Simulation summary

Sc3Ni2Zn [P4/mmm, No. 123] | TM | cell volume per atom 16 A^3/atom
Ca2TiPtO6 [I4/m, No. 87] | SCAN+rVV10 | cell volume per atom 11 A^3/atom
PdNi2Cd3 [P4/mmm, No. 123] | DFT (r2SCAN) | cell volume per atom 15 A^3/atom
Hg2Zn2S3Te [P3m1] | MACE-MPA-0 (machine-learned potential) | cell volume per atom 26 A^3/atom